Computed values

## Zn(OH)₂ (Cmc2₁, No. 36)
r²SCAN+rVV10 results
density: 3.82 g/cm³
cohesive energy: 3.68 eV/atom
measured: Zn(OH)2 (P212121): density 3.03 g/cm³

## NaAlSi₃O₈ (P2, No. 3)
DFT-r2SCAN results
density: 2.39 g/cm³
cohesive energy: 6.15 eV/atom
measured: NaAlSi3O8 (albite, P-1): density 2.62 g/cm³ (298 K)

## Cu3Au-type Pt₃In
DFT-r2SCAN results
density: 17.97 g/cm³
energy above competing phases: -51 meV/atom
cohesive energy: 5.29 eV/atom
states at Fermi level: 0.78 per eV per atom
measured: density 18.33 g/cm³ (yixunite)

## LuCuTe₂ (P3m1, No. 156)
r²SCAN+rVV10 results
density: 7.63 g/cm³
energy above competing phases: 37 meV/atom
cohesive energy: 4.39 eV/atom